First-principles data

amorphous HfO₂ film with TiN(001) top and bottom electrodes and 5.2 × 10¹⁴ cm⁻² of extra oxygen, N vacancy (in the electrode's outer plane; nearest its centre are O at 0.1 Å, Ti at 2.2 Å and Ti at 2.2 Å) in a stack / PBEsol on r2SCAN geometries (remark: atoms' shifts narrowly missed their lab check; one small model of the interface; the stack has a lower, rebuilt form; atoms move off their sites) / initial-state N 1s core-level shift (CLS) in binding energy due to the defect for a single atom at 3.0 Å from its centre (higher in value of 2 inequivalent sites there): 0.17 eV / initial-state contribution to the defect-induced O 1s binding-energy shift of an atom 3.0 Å from the defect's center: 0.15 eV / initial-state contribution to the defect-induced Hf 4f binding-energy shift of an atom 3.0 Å from the defect's center: 0.00 eV
Si₃N₄ on polar Al₀.₂₅Ga₀.₇₅N surfaces, N vacancy (charge -1; 2.3 Å into the amorphous Si3N4 from the interface at the N face (000-1) of Al0.25Ga0.75N; nearest its centre are H at 1.2 Å, N at 1.8 Å and Si at 2.0 Å) in a stack / PBEsol on HSE06 geometries (remark: atoms' shifts narrowly missed their lab check; one small model of the interface; includes a wider rearrangement of the stack; a bond of the stack has broken) / mean initial-state N 1s core-level shift (CLS) in binding energy due to the defect for 2 atoms at 3.6 Å from its centre (higher in value of 2 inequivalent sets there): -0.29 eV
Si₄O₅N₂-on-silicon system with (001) substrate orientation, N dangling bond (backed by two Si) (charge -1; 3.8 Å into the amorphous Si4O5N2 from the interface; nearest its centre are N at 0.0 Å, Si at 1.6 Å and Si at 1.6 Å) in a stack / PBEsol on HSE06 geometries (remark: atoms' shifts narrowly missed their lab check; one small model of the interface) / initial-state N 1s core-level shift (CLS) in binding energy due to the defect for a single atom at 2.9 Å from its centre (higher in value of 2 inequivalent sites there): -0.77 eV / initial-state contribution to the defect-induced O 1s binding-energy shift of an atom 3.3 Å from the defect's center: -0.66 eV / defect-induced initial-state Si 2p binding-energy shift averaged over 2 atoms 3.4 Å from the defect center: -0.71 eV / defect-induced initial-state O 1s binding-energy shift averaged over 2 atoms 3.4 Å from the defect center: -0.67 eV / initial-state contribution to the defect-induced Si 2p binding-energy shift of an atom 3.5 Å from the defect's center: -0.68 eV / initial-state contribution to the defect-induced Si 2p binding-energy shift of an atom 3.7 Å from the defect's center: -0.48 eV
amorphous SiO₂ film with TiN(001) top and bottom electrodes and 1.7 × 10¹⁴ cm⁻² of extra oxygen, interstitial O (2.0 Å into the amorphous SiO2 from the electrode's outer plane; nearest its centre are O at 0.0 Å, Si at 1.7 Å and Ti at 1.8 Å) in a stack / PBEsol on r2SCAN geometries (remark: atoms' shifts narrowly missed their lab check; one small model of the interface) / initial-state contribution to the defect-induced N 1s binding-energy shift of an atom 2.9 Å from the defect's center: -0.13 eV / initial-state contribution to the defect-induced N 1s binding-energy shift of an atom 3.1 Å from the defect's center: -0.10 eV / initial-state contribution to the defect-induced O 1s binding-energy shift of an atom 3.2 Å from the defect's center: -0.08 eV / initial-state contribution to the defect-induced N 1s binding-energy shift of an atom 3.3 Å from the defect's center: -0.14 eV / initial-state contribution to the defect-induced Si 2p binding-energy shift of an atom 3.3 Å from the defect's center: -0.26 eV / initial-state contribution to the defect-induced Ti 2p binding-energy shift of an atom 3.3 Å from the defect's center: 0.15 eV
(0001) Al₀.₂₅Ga₀.₇₅N capped with Al₂O₃, O vacancy with added 2 F (charge 0; 1.2 Å into the amorphous Al2O3 from the interface at the N face (000-1) of Al0.25Ga0.75N; nearest its centre are F at 1.0 Å, F at 1.2 Å and Al at 1.7 Å) in a stack / PBEsol on HSE06 geometries (remark: atoms' shifts narrowly missed their lab check; one small model of the interface; the glass has partly ordered) / initial-state contribution to the defect-induced N 1s binding-energy shift of an atom 4.0 Å from the defect's center: -0.03 eV
Si₃N₄-on-silicon system with (001) substrate orientation, interstitial H (charge +1; 1.5 Å into the amorphous Si3N4 from the interface; nearest its centre are H at 0.0 Å, N at 1.0 Å and Si at 2.3 Å) in a stack / PBEsol on HSE06 geometries (remark: atoms' shifts narrowly missed their lab check; one small model of the interface) / initial-state contribution to the defect-induced N 1s binding-energy shift of an atom 1.0 Å from the defect's center: 2.44 eV / change in Si 2p binding energy on introducing the defect (initial-state model, single atom, lower in value of 2 kinds of site 2.3 Å from the defect centre): 0.84 eV / initial-state Si 2p core-level shift (CLS) in binding energy due to the defect for a single atom at 2.3 Å from its centre (higher in value of 2 inequivalent sites there): 0.99 eV / initial-state contribution to the defect-induced Si 2p binding-energy shift of an atom 2.4 Å from the defect's center: 0.90 eV / initial-state contribution to the defect-induced N 1s binding-energy shift of an atom 2.5 Å from the defect's center: 0.64 eV / change in N 1s binding energy on introducing the defect (initial-state model, single atom, lower in value of 2 kinds of site 2.8 Å from the defect centre): 0.41 eV
Si₃N₄ on polar GaN surfaces, Ga dangling bond (backed by three N) (charge -1; 0.5 Å into the GaN from the interface at the Ga face (0001) of GaN; nearest its centre are Ga at 0.0 Å, N at 2.0 Å and N at 2.0 Å) in a stack / PBEsol on HSE06 geometries (remark: atoms' shifts narrowly missed their lab check; one small model of the interface; the defect has rebonded away from its first site) / initial-state contribution to the defect-induced N 1s binding-energy shift of an atom 3.1 Å from the defect's center: -0.48 eV / defect-induced initial-state Ga 2p binding-energy shift averaged over 2 atoms 3.2 Å from the defect center: -0.29 eV / average initial-state Ga 2p BE shift due to the defect for the 4 atoms in the lower-valued of 2 groups 3.3 Å from its center: -0.26 eV / initial-state Ga 2p core-level shift (CLS) in binding energy due to the defect for a single atom at 3.3 Å from its centre (higher in value of 2 inequivalent sites there): -0.20 eV / change in N 1s binding energy on introducing the defect (initial-state model, single atom, lower in value of 2 kinds of site 3.4 Å from the defect centre): -0.88 eV / initial-state N 1s core-level shift (CLS) in binding energy due to the defect for a single atom at 3.4 Å from its centre (higher in value of 2 inequivalent sites there): -0.25 eV
SiO₂ on polar GaN surfaces, Ga dangling bond (backed by three N) with added H (charge +2; 1.1 Å into the amorphous SiO2 from the interface at the Ga face (0001) of GaN; nearest its centre are O at 1.9 Å, Ga at 2.3 Å and H at 2.3 Å) in a stack / PBEsol on HSE06 geometries (remark: atoms' shifts narrowly missed their lab check; one small model of the interface; the passivant doesn't stay bonded at the defect; a bond of the stack has broken; the defect has rebonded away from its first site) / initial-state contribution to the defect-induced N 1s binding-energy shift of an atom 3.0 Å from the defect's center: 1.22 eV / initial-state contribution to the defect-induced N 1s binding-energy shift of an atom 3.2 Å from the defect's center: 1.28 eV / initial-state contribution to the defect-induced N 1s binding-energy shift of an atom 3.3 Å from the defect's center: 1.31 eV / initial-state contribution to the defect-induced Ga 2p binding-energy shift of an atom 3.5 Å from the defect's center: 1.08 eV / initial-state contribution to the defect-induced Ga 2p binding-energy shift of an atom 3.7 Å from the defect's center: 0.85 eV / initial-state contribution to the defect-induced O 1s binding-energy shift of an atom 3.7 Å from the defect's center: 1.45 eV